BaMgB2O5 [P21/c] by DFT (r2SCAN) → elastic constant (C44) 53.7 GPa, elastic constant (C55) 22.3 GPa, elastic constant (C66) 18.3 GPa, elastic constant (C15) -3.3 GPa, elastic constant (C25) -11.1 GPa, elastic constant (C35) -8.6 GPa
double perovskite Sr$_{2}$LuBiO$_{6}$ by DFT (r2SCAN) → elastic constant (C46) 2.6 GPa
MgAg$_{7}$Zn$_{4}$ [P$\bar{1}$] by DFT (r2SCAN) → elastic constant (C11) 134 GPa, elastic constant (C12) 71.8 GPa, elastic constant (C13) 75.7 GPa, elastic constant (C22) 164 GPa, elastic constant (C23) 57.3 GPa, elastic constant (C33) 167 GPa
ordered Ba$_{1.5}$Sr$_{0.5}$Mg [P4mm] by DFT (r2SCAN) → elastic constant (C11) 24.4 GPa, elastic constant (C12) 7.9 GPa, elastic constant (C13) 8.2 GPa, elastic constant (C33) 21.4 GPa, elastic constant (C44) 10.8 GPa, elastic constant (C66) 13.2 GPa
Y$_{4}$CO$_{2}$N [I4/mmm] by DFT (r2SCAN) → elastic constant (C11) 318 GPa, elastic constant (C12) 73.0 GPa, elastic constant (C13) 69.9 GPa, elastic constant (C33) 350 GPa, elastic constant (C44) 109 GPa, elastic constant (C66) 108 GPa
ScMoF6 [Fm-3m] by r2SCAN+U → elastic constant (C11) 266 GPa, elastic constant (C12) 18.1 GPa, elastic constant (C44) 13.4 GPa
DyCo12B6 [R-3m] by DFT (r2SCAN) → elastic constant (C11) 366 GPa, elastic constant (C12) 161 GPa, elastic constant (C13) 127 GPa, elastic constant (C33) 395 GPa, elastic constant (C44) 131 GPa, elastic constant (C14) -23.2 GPa
Ba$_{6}$IrPt$_{2}$Au [R3] by DFT (r2SCAN) → elastic constant (C11) 39.7 GPa, elastic constant (C12) 21.7 GPa, elastic constant (C13) 20.8 GPa, elastic constant (C33) 40.5 GPa, elastic constant (C44) 12.7 GPa, elastic constant (C14) -1.0 GPa
Ca2Cu3ZnSi4 [P-4m2] by DFT (r2SCAN) → elastic constant (C11) 157 GPa, elastic constant (C12) 37.6 GPa, elastic constant (C13) 77.9 GPa, elastic constant (C33) 151 GPa, elastic constant (C44) 54.7 GPa, elastic constant (C66) 51.9 GPa
SrRu2SiP [I4mm] by DFT (r2SCAN) → elastic constant (C11) 240 GPa, elastic constant (C12) 92.1 GPa, elastic constant (C13) 42.8 GPa, elastic constant (C33) 76.8 GPa, elastic constant (C44) 66.4 GPa, elastic constant (C66) 122 GPa
Bi$_{12}$SnO$_{20}$ [I23] by DFT (r2SCAN) → elastic constant (C11) 126 GPa, elastic constant (C12) 27.0 GPa, elastic constant (C44) 26.1 GPa
ordered Ba$_{0.5}$Sr$_{0.5}$PdIn$_{2}$ [Amm2] by DFT (r2SCAN) → elastic constant (C11) 84.9 GPa, elastic constant (C12) 53.1 GPa, elastic constant (C13) 25.8 GPa, elastic constant (C22) 94.5 GPa, elastic constant (C23) 37.7 GPa, elastic constant (C33) 47.1 GPa
I$_{2}$O$_{5}$ (iodine(V) oxide) [P2$_{1}$/c] by DFT (r2SCAN) → elastic constant (C44) 16.8 GPa, elastic constant (C55) 16.8 GPa, elastic constant (C66) 25.6 GPa, elastic constant (C15) 1.4 GPa, elastic constant (C25) 2.3 GPa, elastic constant (C35) -2.5 GPa
ordered Hf$_{0.25}$Zr$_{0.75}$Al$_{2}$ [R3m] by DFT (r2SCAN) → elastic constant (C11) 262 GPa, elastic constant (C12) 52.2 GPa, elastic constant (C13) 56.1 GPa, elastic constant (C33) 260 GPa, elastic constant (C44) 108 GPa, elastic constant (C14) 4.9 GPa
ordered La$_{3}$SiTe$_{1.5}$Se$_{0.5}$ [C2/m] by r2SCAN+rVV10 → elastic constant (C11) 139 GPa, elastic constant (C12) 19.9 GPa, elastic constant (C13) 25.8 GPa, elastic constant (C22) 105 GPa, elastic constant (C23) 59.0 GPa, elastic constant (C33) 98.5 GPa
Ca$_{2}$RhZn [P2$_{1}$/m] by DFT (r2SCAN) → elastic constant (C11) 70.0 GPa, elastic constant (C12) 34.5 GPa, elastic constant (C13) 24.3 GPa, elastic constant (C22) 77.4 GPa, elastic constant (C23) 34.2 GPa, elastic constant (C33) 67.2 GPa
Ca$_{4}$Ag$_{3}$Ga [Pmm2] by DFT (r2SCAN) → elastic constant (C44) 20.4 GPa, elastic constant (C55) 15.2 GPa, elastic constant (C66) 26.2 GPa
YAu$_{6}$Sn [C2/m] by DFT (r2SCAN) → elastic constant (C11) 166 GPa, elastic constant (C12) 102 GPa, elastic constant (C13) 99.8 GPa, elastic constant (C22) 110 GPa, elastic constant (C23) 98.5 GPa, elastic constant (C33) 146 GPa
Au$_{3}$GeP$_{7}$ [P2$_{1}$/m] by DFT (r2SCAN) → elastic constant (C11) 178 GPa, elastic constant (C12) 68.1 GPa, elastic constant (C13) 50.2 GPa, elastic constant (C22) 166 GPa, elastic constant (C23) 46.6 GPa, elastic constant (C33) 199 GPa
LiRhSn$_{4}$ [I4/mcm] by DFT (r2SCAN) → elastic constant (C11) 153 GPa, elastic constant (C12) 33.9 GPa, elastic constant (C13) 31.4 GPa, elastic constant (C33) 141 GPa, elastic constant (C44) 38.2 GPa, elastic constant (C66) 53.0 GPa
LiGaBr$_{3}$ [P2$_{1}$/m] by r2SCAN+rVV10 → elastic constant (C44) 12.3 GPa, elastic constant (C55) 8.7 GPa, elastic constant (C66) 11.9 GPa, elastic constant (C15) 0.4 GPa, elastic constant (C25) 1.4 GPa, elastic constant (C35) 1.6 GPa
MoNiAs$_{2}$ [P6$_{3}$/mmc] by DFT (r2SCAN) → elastic constant (C11) 254 GPa, elastic constant (C12) 112 GPa, elastic constant (C13) 125 GPa, elastic constant (C33) 294 GPa, elastic constant (C44) 128 GPa
Mg$_{3}$Au$_{4}$Zn$_{2}$ [C2/m] by DFT (r2SCAN) → elastic constant (C44) 40.1 GPa, elastic constant (C55) 23.7 GPa, elastic constant (C66) 57.5 GPa, elastic constant (C15) -3.6 GPa, elastic constant (C25) -12.7 GPa, elastic constant (C35) -15.2 GPa
BaZnMnSe$_{3}$ [Cmcm] by r2SCAN+rVV10 → elastic constant (C11) 98.3 GPa, elastic constant (C12) 34.5 GPa, elastic constant (C13) 28.4 GPa, elastic constant (C22) 75.3 GPa, elastic constant (C23) 26.3 GPa, elastic constant (C33) 77.6 GPa
Ca2Ni2Ga3 [C2/m] by DFT (r2SCAN) → elastic constant (C44) 71.3 GPa, elastic constant (C55) 38.8 GPa, elastic constant (C66) 30.7 GPa, elastic constant (C15) -8.8 GPa, elastic constant (C25) 1.9 GPa, elastic constant (C35) 28.0 GPa
TiPdAl5 [P4/mmm] by DFT (r2SCAN) → elastic constant (C11) 215 GPa, elastic constant (C12) 43.2 GPa, elastic constant (C13) 86.9 GPa, elastic constant (C33) 198 GPa, elastic constant (C44) 65.7 GPa, elastic constant (C66) 44.5 GPa
YMn4P2 [P42/mnm] by DFT (r2SCAN) → elastic constant (C11) 153 GPa, elastic constant (C12) 41.7 GPa, elastic constant (C13) 49.4 GPa, elastic constant (C33) 215 GPa, elastic constant (C44) 87.2 GPa, elastic constant (C66) 99.9 GPa
Ta$_{3}$W$_{2}$Cr [Cmmm] by DFT (r2SCAN) → elastic constant (C11) 321 GPa, elastic constant (C12) 167 GPa, elastic constant (C13) 155 GPa, elastic constant (C22) 293 GPa, elastic constant (C23) 129 GPa, elastic constant (C33) 355 GPa
ordered Mg$_{1.5}$Zn$_{0.5}$IrSi [P3m1] by DFT (r2SCAN) → elastic constant (C11) 286 GPa, elastic constant (C12) 136 GPa, elastic constant (C13) 48.5 GPa, elastic constant (C33) 173 GPa, elastic constant (C44) 72.8 GPa, elastic constant (C14) -5.0 GPa
HoPt [Pnma] by DFT (r2SCAN) → elastic constant (C11) 134 GPa, elastic constant (C12) 103 GPa, elastic constant (C13) 81.7 GPa, elastic constant (C22) 167 GPa, elastic constant (C23) 114 GPa, elastic constant (C33) 171 GPa
YMnZn$_{11}$ [C2/m] by DFT (r2SCAN) → elastic constant (C44) 83.4 GPa, elastic constant (C55) 61.9 GPa, elastic constant (C66) 56.7 GPa, elastic constant (C15) -0.6 GPa, elastic constant (C25) -3.2 GPa, elastic constant (C35) 4.0 GPa
Ba2P2S6 [P21/c] by r2SCAN+rVV10 → elastic constant (C44) 22.6 GPa, elastic constant (C55) 23.1 GPa, elastic constant (C66) 12.6 GPa, elastic constant (C15) -3.1 GPa, elastic constant (C25) -1.0 GPa, elastic constant (C35) -1.3 GPa